First-principles data

Task: estimate the transition-state theory on optB88-vdW//r2SCAN+rVV10 result for bis(cyclopentadienyl)dimethylhafnium adsorbed on bare Mo(110) (1.12 nm² cell) (remark: not checked against measurements; the adsorbed molecule has a nearly broken bond).
Answer: Arrhenius E$_{a}$ for molecular desorption at 250 °C 1.75 eV, log10[k$_{des}$,mol (s⁻¹)] at 150 °C -1.1, log10[k$_{des}$,mol (s⁻¹)] at 250 °C 2.9, log10[k$_{des}$,mol (s⁻¹)] at 350 °C 5.6 and log10[k$_{des}$,mol (s⁻¹)] at 450 °C 7.5

Task: estimate the transition-state theory on r2SCAN+rVV10 result for tetrakis(dimethylamido)hafnium adsorbed on a full inhibitor layer of (3-aminopropyl)triethoxysilane (bound by APTES + H* → SiC7H18NO2* + C2H6O; 1.7 per nm²), less one molecule per cell, on amorphous HfO$_{2}$ surface bearing 6.7 OH groups per nm² (1.19 nm² cell, gas at 10 Pa) (remark: not checked against measurements; one patch of a glass that a learned potential made; the reference layer relaxed to a lower form; with estimated vibrations).
Answer: log10 of the equilibrium fractional coverage of the molecular (non-dissociated) precursor state at 250 °C, ignoring its reactions -4.4

Task: estimate the optB88-vdW//r2SCAN+rVV10 result for Mo(CO)6 adsorbed on a full inhibitor layer of octylphosphonic acid (bound by OctPO3H2 → OctPO3H2*; 4.5 per nm²) on amorphous Al$_{2}$O$_{3}$ surface bearing 7.2 OH groups per nm² (1.11 nm² cell) (remark: not checked against measurements; one patch of a glass that a learned potential made; the reference layer relaxed to a lower form; the slab has a lower form).
Answer: molecular adsorption energy (negative if bound) -0.68 eV

Q: What does r2SCAN+rVV10 give for the reaction Hf(NMe2)4 → C8H23HfN4* + H* (by C-H scission; Hf(NMe2)4 = tetrakis(dimethylamido)hafnium) on clean (100) surface of TiC (1.21 nm² cell) (remark: this method missed its lab check on barriers)?
A: The activation barrier relative to the adsorbed state is 1.17 eV and the E$_{TS}$ − E(separated reactants) is -1.48 eV.

Q: What does transition-state theory on optB88-vdW//r2SCAN+rVV10 give for the reaction Hf(NMe2)4 → C8H23HfN4* + H* (by C-H scission; Hf(NMe2)4 = tetrakis(dimethylamido)hafnium) at a full inhibitor layer of imidazole (bound by imidazole → C3H3N2* + ½ H2; 6.1 per nm²) on bare W(110) (1.48 nm² cell, gas at 10 Pa) (remark: not checked against measurements; from a constrained structure, not a true saddle; the inhibitors move aside, over an unknown barrier; with estimated vibrations)?
A: The log10 of the rate constant from the adsorbed state in s⁻¹ at 250 °C is -20.8.

Task: estimate the transition-state theory on rev-vdW-DF2//r2SCAN+rVV10 result for the reaction RuO4 → RuO3* + O* at a full inhibitor layer of methanethiol (bound by MeSH → CH3S* + ½ H2; 6.2 per nm²) on clean (100) surface of TiN (1.78 nm² cell, gas at 10 Pa) (remark: not checked against measurements; from a constrained structure, not a true saddle; includes a rearrangement of the surface; with estimated vibrations).
Answer: log10 k$_{r}$ (reverse reaction, k$_{r}$ in s⁻¹) at 250 °C 12.4

Task: estimate the rev-vdW-DF2//r2SCAN+rVV10 result for bis(cyclopentadienyl)dimethylhafnium adsorbed on a full inhibitor layer of pyridine (bound by pyridine → C5H4N* + ½ H2; 4.7 per nm²), less one molecule per cell, on Cu (111), bare (1.48 nm² cell) (remark: not checked against measurements).
Answer: molecular adsorption energy (negative if bound) -0.60 eV

Task: estimate the optB88-vdW//r2SCAN+rVV10 result for MoO2Cl2 adsorbed on a full inhibitor layer of butanethiol (bound by BuSH + NH2* → C4H9S* + NH3; 3.4 per nm²), less one molecule per cell, on silicon (100)-(2×1) surface in which every dimer carries one NH$_{2}$ group and one hydrogen atom (NH$_{2}$ always on the same side of the row) (1.18 nm² cell) (remark: not checked against measurements).
Answer: molecular adsorption energy (negative if bound) -1.26 eV

Q: What does r2SCAN+rVV10 give for the reaction C6H18NSi2* → CH2* + C5H16NSi2* at a full inhibitor layer of hexamethyldisilazane (bound by SiMe3(NHSiMe3) → Si2C6H18N* + ½ H2; 1.9 per nm²) on Ru (0001), bare (1.57 nm² cell) (remark: this method missed its lab check on layers' densities and losses; the products may lie far above their lowest places)?
A: The reaction energy with products adsorbed is -0.32 eV.

Task: estimate the transition-state theory on optB88-vdW//r2SCAN+rVV10 result for MoO2Cl2 adsorbed on a full inhibitor layer of ethanol (bound by EtOH + OH* → C2H5O* + H2O; 3.4 per nm²), less one molecule per cell, on native oxide of molybdenum, modeled as amorphous MoO$_{3}$ with 4.1 OH per nm² (1.46 nm² cell, gas at 10 Pa) (remark: not checked against measurements; one patch of a glass that a learned potential made; with estimated vibrations).
Answer: log10 of the equilibrium fractional coverage of the molecular (non-dissociated) precursor state at 400 °C, ignoring its reactions -6.9

Task: estimate the transition-state theory on r2SCAN+rVV10 result for MoCl5 adsorbed on a full inhibitor layer of phenol (bound by phenol → C6H5O* + H*; 1.7 per nm²), less one molecule per cell, on a-Si$_{3}$N$_{4}$ slab terminated by NH$_{2}$ (4.3 nm⁻²) and NH (4.3 nm⁻²) (1.16 nm² cell) (remark: not checked against measurements; its electronic state is in doubt; one patch of a glass that a learned potential made; the slab has a lower form; with estimated vibrations).
Answer: Arrhenius E$_{a}$ for molecular desorption at 400 °C 1.49 eV, log10(A$_{des}$ / s⁻¹) for molecular desorption at 400 °C 19.2, log10[k$_{des}$,mol (s⁻¹)] at 250 °C 4.8, log10[k$_{des}$,mol (s⁻¹)] at 400 °C 8.0 and log10[k$_{des}$,mol (s⁻¹)] at 550 °C 10.1

Task: estimate the r2SCAN+rVV10 result for bis(tert-butylimido)bis(dimethylamido)molybdenum adsorbed on disordered RuO2 layer on Ru(0001), with 3.8 OH per nm² (a model of ruthenium's native oxide) (1.57 nm² cell) (remark: includes a change of the surface's moments; one patch of a glass that a learned potential made).
Answer: Δμ$_{z}$ of the cell on adsorption, with z along the outward normal and positive meaning positive end outward 1.36 e Å, work function change upon adsorption -1.56 eV, vibrational zero-point term in the adsorption energy 0.14 eV and harmonic-limit adsorption entropy at 250 °C, 1 bar -306 J/(mol K)